First-principles data

A Mg dopant on a Sm site in Sm2O2CN2 (P-3m1) was studied in r²SCAN with HSE06 band edges (remark: further charges may be stable; 4f levels left out), where its E(0/-) - E_VBM equals 0.98 eV and its E_CBM - E(0/-) equals 4.07 eV.